Computed values

r2SCAN+U gives Ba5Ti4TaO15 (space group Cmmm) a states at the Fermi level per eV per atom of its element (Ba 5d) of 0.011, a states at the Fermi level per eV per atom of its element (Ti 3d) of 0.49, a states at the Fermi level per eV per atom of its element (Ta 5d) of 0.12 and a states at the Fermi level per eV per atom of its element (O 2p) of 0.010.

r2SCAN+rVV10 shifted to the HSE06 gap predicts that RuHCl6 (space group C2/m) has a refractive index at 589 nm (at 27° from a) of 2.47, a refractive index at 589 nm (along b) of 3.87 and a refractive index at 589 nm (at 50° from c) of 3.93.